Calculated properties

GaAl2B2As5 [R3m, #160] by PET-OMat-S (machine-learned potential) -> lowest optical-branch frequency at the BZ center (negative for an imaginary mode) 49.17 1/cm
Rb4Te3Se [Pm, #6] by PET-OMat-S (machine-learned potential) -> lowest optical-branch frequency at the BZ center (negative for an imaginary mode) 27.53 1/cm
Mn2CrSi [I4/mmm, #139] by SevenNet-l3i5 (machine-learned potential) (remark: doubtful: it relaxed to a cell whose proportions differ from the given one's by over 8%) -> lowest optical-branch frequency at the BZ center (negative for an imaginary mode) 141.0 1/cm
Os8Al [I4/mmm, #139] by PET-OMat-S (machine-learned potential) -> lowest optical-branch frequency at the BZ center (negative for an imaginary mode) -144.5 1/cm
Hf4ZrS9Se [P3m1, #156] by SevenNet-l3i5+D3(BJ) (machine-learned potential) -> lowest optical-branch frequency at the BZ center (negative for an imaginary mode) 16.18 1/cm
CsInTe2 [Ama2, #40] by DFT-PBEsol -> lowest optical-branch frequency at the BZ center (negative for an imaginary mode) 19.34 1/cm
NpAl3 [Pm-3m], +1.5% uniaxial strain along [110] by DFT-r2SCAN (remark: not the ground state) -> lowest optical-branch frequency at the BZ center (negative for an imaginary mode) 172.8 1/cm
Sr2Ru2CP2 [C2/m] by PET-OMat-S (machine-learned potential) -> lowest optical-branch frequency at the BZ center (negative for an imaginary mode) 99.07 1/cm
Ta2Mo5 [C2/m, #12] by PET-OMAD-S (machine-learned potential) -> lowest optical-branch frequency at the BZ center (negative for an imaginary mode) 107.3 1/cm
Ag2Ni [P-3m1, #164] by SOGGA11 -> lowest optical-branch frequency at the BZ center (negative for an imaginary mode) 60.24 1/cm, optical reflectivity at a wavelength of 589 nm 64.75 %, n(589 nm) 2.517, k at 589 nm 4.024, n(193 nm) 0.964, k at 193 nm 1.471
Zn3Hg2SeTe4 [R3m] by SevenNet-0 (machine-learned potential) -> lowest optical-branch frequency at the BZ center (negative for an imaginary mode) 18.74 1/cm
Ga5P2BiSb2 [R3m, #160] by SevenNet-0 (machine-learned potential) -> lowest optical-branch frequency at the BZ center (negative for an imaginary mode) 27.21 1/cm
Au6Cu2Zn [Fmmm, #69] by DFT-PBEsol -> lowest optical-branch frequency at the BZ center (negative for an imaginary mode) 58.26 1/cm
RbKLiAs [P21/m] by PET-OMat-S (machine-learned potential) -> lowest optical-branch frequency at the BZ center (negative for an imaginary mode) 53.93 1/cm
Sr3Zn2P4 [C2/m] by DFT-PBEsol -> lowest optical-branch frequency at the BZ center (negative for an imaginary mode) 90.72 1/cm
ScAl6BSb8 [P3m1, #156] by SevenNet-l3i5 (machine-learned potential) -> lowest optical-branch frequency at the BZ center (negative for an imaginary mode) 16.40 1/cm